Task: estimate the DFT (PBEsol) result for tetragonal O3SrTi (+1.5% biaxial strain in (001), no Poisson relaxation).
Answer: average distance from each atom to its closest neighbor 2.110 angstrom, minimum distance from O to its nearest neighbors 1.954 angstrom and largest O–ligand distance in the first coordination shell 1.976 angstrom

Q: What does PET-OMAD-S (machine-learned potential) give for ordered Cd0.4Zn0.6Se0.4Te0.6 (space group No. 160) (remark: without LO-TO splitting)?
A: The highest optical phonon frequency at Γ is 201 cm-1.